Q: What does r2SCAN meta-GGA give for Sr4CuO5 [Cmcm]?
A: The maximum local moment m_max is 0.51 μ_B and the magnetisation μ0M is 0.00 T.